First-principles data

| crystal | case | method | remark | result |
|---|---|---|---|---|
| Cu (111), bare | reaction [C5H7O2]* + Ru(tmm)(CO)3 → [C5H7O2]Ru(tmm)(CO)2* + CO (Ru(tmm)(CO)3 = tricarbonyl(trimethylenemethane)ruthenium) at a full inhibitor layer of acetylacetone (enol) (bound by Hacac → C5H7O2* + ½ H2; 2.7 per nm²), 1.48 nm² cell, gas at 10 Pa | transition-state theory on optB88-vdW//r2SCAN+rVV10 | not checked against measurements; from a constrained structure, not a true saddle; the final products' energy is unknown; with estimated vibrations | log10 of the site-normalized net reaction rate in s⁻¹ at 150 °C, with competing channels neglected -18.7; log10 of the site-normalized net reaction rate in s⁻¹ at 250 °C, with competing channels neglected -15.2; log10 of the site-normalized net reaction rate in s⁻¹ at 350 °C, with competing channels neglected -12.7 |
| amorphous HfO2 with 6.7 OH per 100 Å² of surface | reaction C3H9Si* + H2O → C3H10OSi + H* at a full inhibitor layer of hexamethyldisilazane (bound by SiMe3(NHSiMe3) + H* → SiC3H9* + SiC3H11N; 2.5 per nm²), 1.19 nm² cell, gas at 10 Pa | transition-state theory on optB88-vdW//r2SCAN+rVV10 | r2SCAN+rVV10 missed its lab check on layers' densities and losses; one patch of a glass that a learned potential made; with estimated vibrations | log10 of the site-normalized net reaction rate in s⁻¹ at 150 °C, with competing channels neglected -13.9; log10 of the site-normalized net reaction rate in s⁻¹ at 250 °C, with competing channels neglected -11.1; log10 of the site-normalized net reaction rate in s⁻¹ at 350 °C, with competing channels neglected -9.3; log10 of the site-normalized net reaction rate in s⁻¹ at 450 °C, with competing channels neglected -7.9 |